First-principles data

We ran r²SCAN+rVV10 on an I atom (bonded to Ni and Al of the surface) of reacted SiI4 (split into Si (on Al and Ni) and 4 × I (on Al and Ni)) on bare, unpassivated (110) NiAl (θ = 1.08 nm⁻²) (remark: other products may be lower) and found that its I(adsorbate)-Ni(surface) bond distance is 2.60 Å, its I(adsorbate)-Al(surface) bond distance is 2.97 Å and its height h above the top non-H atom of the adsorbate-free slab is 2.4 Å.